A Ga atom (bonded to 4 O; 3.12 Å from the defect) at interstitial H (charge -1; as H on metal; nearest metals Ga at 1.6 Å, Zn at 1.7 Å, Ga at 3.1 Å, Ga at 3.1 Å and Ga at 3.1 Å) in amorphous InGaZnO4 with a low mass density of 5.53 g cm⁻³ was studied in r2SCAN (remark: not checked against measurements; a learned potential made the glass; usually not the lowest form at this charge; without the cell's charged background, about 0.2 eV higher per unit of positive charge; with the core hole its sign may differ), where its initial-state Ga 1s binding-energy shift (relative to its element's mean in the defect-free film) equals -0.53 eV and its initial-state Ga 1s binding-energy shift (relative to the same atom without the defect) equals 0.01 eV.